Computed values

| Crystal | System | Method | Remark | Fermi level above the amorphous InGaZnO₄ VBM at which charge states +2 and 0 have equal formation energy [eV] |
|---|---|---|---|---|
| oxygen vacancy near the a-SiO₂/a-InGaZnO₄ interface (model 2) | depth in a-InGaZnO₄ = 6.4 Å, relative to interface 2 | TASK | one site in one model; one charge is only metastable; the glass itself may hold the carrier; includes a wider rearrangement of the stack; a lower structure may be missing; the same calculation in HSE06 missed its lab check | 2.60 |